DFT results

At the harmonic transition-state theory on optB88-vdW//rev-vdW-DF2 level, CH<sub>2</sub>* dissociation to CH* + H* at the (0001) surface of ruthenium (remark: the same calculation in rev-vdW-DF2 missed its lab check on barriers) shows a log10 of the forward rate constant in s⁻¹ (200 °C) of 12.7, a log10 of the forward rate constant in s⁻¹ (300 °C) of 12.8, a log10 of the forward rate constant in s⁻¹ (400 °C) of 12.8 and a log10 of the backward rate constant in s⁻¹ (300 °C, per site at unit coverages) of 7.4. According to harmonic transition-state theory on r²SCAN+rVV10//rev-vdW-DF2, the reaction Ru(acac)2(CO)2* → Ru(acac)(CO)2* + acac* on Al-terminated RuAl(100) (acac: acetylacetonate) (remark: the same calculation in rev-vdW-DF2 missed its lab check on barriers) has a log10 of the forward rate constant in s⁻¹ (200 °C) of 9.3, a log10 of the forward rate constant in s⁻¹ (300 °C) of 10.3, a log10 of the forward rate constant in s⁻¹ (400 °C) of 10.9, a log10 of the backward rate constant in s⁻¹ (300 °C, per site at unit coverages) of -8.7 and a log10 of the reaction probability per collision from the gas (300 °C) of 0.0. At the harmonic transition-state theory on optB88-vdW//rev-vdW-DF2 level, the reaction Mo(CH2CHCH2)Cp(CO)2* + H* → Mo(CH2CHCH2)(CO)2* + CpH* on Mo(110) (remark: the same calculation in rev-vdW-DF2 missed its lab check on barriers; only an estimate, as no saddle converged) shows a log10 of the forward rate constant in s⁻¹ (200 °C, per site at unit coverages) of -16.0, a log10 of the forward rate constant in s⁻¹ (300 °C, per site at unit coverages) of -10.7, a log10 of the forward rate constant in s⁻¹ (400 °C, per site at unit coverages) of -7.0 and a log10 of the backward rate constant in s⁻¹ (300 °C, per site at unit coverages) of -8.8. At the harmonic transition-state theory on rev-vdW-DF2 level, cyclo[CCH(O)CH<sub>2</sub>CH<sub>2</sub>CCHCH<sub>2</sub>CH]* → cyclo[CCH(O)CH<sub>2</sub>CH<sub>2</sub>CCHCHCH]* + H* on Rh(111) (remark: this method missed its lab check on barriers) shows a log10 of the forward rate constant in s⁻¹ (200 °C) of 8.3, a log10 of the forward rate constant in s⁻¹ (300 °C) of 9.1, a log10 of the forward rate constant in s⁻¹ (400 °C) of 9.7 and a log10 of the backward rate constant in s⁻¹ (300 °C, per site at unit coverages) of 2.2. According to harmonic transition-state theory on r²SCAN+rVV10//rev-vdW-DF2, the reaction MoH2(Cp)* → MoH(Cp)* + H* on Si-terminated Mo3Si(110) (remark: the same calculation in rev-vdW-DF2 missed its lab check on barriers) has a log10 of the forward rate constant in s⁻¹ (200 °C) of 11.4, a log10 of the forward rate constant in s⁻¹ (300 °C) of 11.7, a log10 of the forward rate constant in s⁻¹ (400 °C) of 11.9 and a log10 of the backward rate constant in s⁻¹ (300 °C, per site at unit coverages) of 11.1. According to harmonic transition-state theory on r²SCAN+rVV10//rev-vdW-DF2, BHF* dissociation to BH* + F* at the (211) surface of iridium (remark: the same calculation in rev-vdW-DF2 missed its lab check on barriers) has a log10 of the forward rate constant in s⁻¹ (200 °C) of 3.8, a log10 of the forward rate constant in s⁻¹ (300 °C) of 5.3, a log10 of the forward rate constant in s⁻¹ (400 °C) of 6.3 and a log10 of the backward rate constant in s⁻¹ (300 °C, per site at unit coverages) of 2.3. At the harmonic transition-state theory on optB88-vdW//rev-vdW-DF2 level, the reaction TiCpCl3* → TiCpCl2* + Cl* on Si-terminated C49-TiSi2(021) (axes a < c < b) (remark: the same calculation in rev-vdW-DF2 missed its lab check on barriers; DFT didn't follow the whole path) shows a log10 of the forward rate constant in s⁻¹ (200 °C) of 10.6, a log10 of the forward rate constant in s⁻¹ (300 °C) of 10.9, a log10 of the forward rate constant in s⁻¹ (400 °C) of 11.1 and a log10 of the reaction probability per collision from the gas (300 °C) of -2.0. According to harmonic transition-state theory on RPBE//rev-vdW-DF2, the reaction Ta(N(CH3)2)N* → TaN* + N(CH3)2* on N-terminated ε-TaN(10-11) has a log10 of the forward rate constant in s⁻¹ (200 °C) of 1.9, a log10 of the forward rate constant in s⁻¹ (300 °C) of 3.8, a log10 of the forward rate constant in s⁻¹ (400 °C) of 5.0 and a log10 of the backward rate constant in s⁻¹ (300 °C, per site at unit coverages) of 7.2. At the harmonic transition-state theory on r²SCAN+rVV10//rev-vdW-DF2 level, the reaction CCCHCHCHO* + O* → CCCHCCHO* + OH* on Cu(111) (remark: the same calculation in rev-vdW-DF2 missed its lab check on barriers) shows a log10 of the forward rate constant in s⁻¹ (200 °C, per site at unit coverages) of 6.0, a log10 of the forward rate constant in s⁻¹ (300 °C, per site at unit coverages) of 7.2, a log10 of the forward rate constant in s⁻¹ (400 °C, per site at unit coverages) of 8.0 and a log10 of the backward rate constant in s⁻¹ (300 °C, per site at unit coverages) of 4.1. According to harmonic transition-state theory on rev-vdW-DF2, the dissociation of adsorbed SiF<sub>3</sub>CH<sub>3</sub> into adsorbed CH<sub>3</sub> and SiF<sub>3</sub> on Si-terminated hexagonal MoSi<sub>2</sub>(10-11) (remark: this method missed its lab check on barriers) has a log10 of the forward rate constant in s⁻¹ (200 °C) of -8.5, a log10 of the forward rate constant in s⁻¹ (300 °C) of -5.0, a log10 of the forward rate constant in s⁻¹ (400 °C) of -2.6, a log10 of the backward rate constant in s⁻¹ (300 °C, per site at unit coverages) of -6.7 and a log10 of the reaction probability per collision from the gas (300 °C) of -18.1. At the harmonic transition-state theory on rev-vdW-DF2 level, the reaction SiCl3F* → SiCl2F* + Cl* on Si-terminated CoSi2(111) (remark: this method missed its lab check on barriers) shows a log10 of the forward rate constant in s⁻¹ (200 °C) of 1.0, a log10 of the forward rate constant in s⁻¹ (300 °C) of 3.0, a log10 of the forward rate constant in s⁻¹ (400 °C) of 4.3, a log10 of the backward rate constant in s⁻¹ (300 °C, per site at unit coverages) of -3.6 and a log10 of the reaction probability per collision from the gas (300 °C) of -10.1. According to harmonic transition-state theory on rev-vdW-DF2, CH<sub>3</sub>CHCH* -> CH<sub>3</sub>CCH* + H* on RhSi(011) with the MnP structure, Si-terminated, in the b < a < c setting (remark: this method missed its lab check on barriers) has a log10 of the forward rate constant in s⁻¹ (200 °C) of 3.0, a log10 of the forward rate constant in s⁻¹ (300 °C) of 4.6, a log10 of the forward rate constant in s⁻¹ (400 °C) of 5.7 and a log10 of the backward rate constant in s⁻¹ (300 °C, per site at unit coverages) of 5.8. According to harmonic transition-state theory on rev-vdW-DF2, the reaction SiCH3* + H* → CH4* + Si* on Ru/Si-terminated CsCl-type RuSi(110) (remark: this method missed its lab check on barriers) has a log10 of the forward rate constant in s⁻¹ (200 °C, per site at unit coverages) of -13.2, a log10 of the forward rate constant in s⁻¹ (300 °C, per site at unit coverages) of -8.6, a log10 of the forward rate constant in s⁻¹ (400 °C, per site at unit coverages) of -5.4 and a log10 of the backward rate constant in s⁻¹ (300 °C, per site at unit coverages) of -5.8. According to harmonic transition-state theory on rev-vdW-DF2, the reaction SiH* → H* + Si* on Si-terminated TiSi(210) (axes b < c < a) (remark: this method missed its lab check on barriers) has a log10 of the forward rate constant in s⁻¹ (200 °C) of 10.8, a log10 of the forward rate constant in s⁻¹ (300 °C) of 11.2, a log10 of the forward rate constant in s⁻¹ (400 °C) of 11.5 and a log10 of the backward rate constant in s⁻¹ (300 °C, per site at unit coverages) of 10.3. At the harmonic transition-state theory on RPBE//rev-vdW-DF2 level, *WOCl<sub>4</sub> → *WOCl<sub>3</sub> + *Cl on t-WSi<sub>2</sub>(112) (tetragonal phase, Si-terminated) (remark: the barrier may be too low, as DFT didn't follow the whole path; the saddle is mainly another motion than the bond's breaking) shows a log10 of the forward rate constant in s⁻¹ (200 °C) of 8.7, a log10 of the forward rate constant in s⁻¹ (300 °C) of 9.3, a log10 of the forward rate constant in s⁻¹ (400 °C) of 9.8 and a log10 of the reaction probability per collision from the gas (300 °C) of -1.5. At the harmonic transition-state theory on RPBE//rev-vdW-DF2 level, C<sub>2</sub>H<sub>5</sub>(a) → CH<sub>3</sub>(a) + CH<sub>2</sub>(a), TiN(100), N/Ti termination shows a log10 of the forward rate constant in s⁻¹ (200 °C) of -15.4, a log10 of the forward rate constant in s⁻¹ (300 °C) of -10.5, a log10 of the forward rate constant in s⁻¹ (400 °C) of -7.1 and a log10 of the backward rate constant in s⁻¹ (300 °C, per site at unit coverages) of 0.7.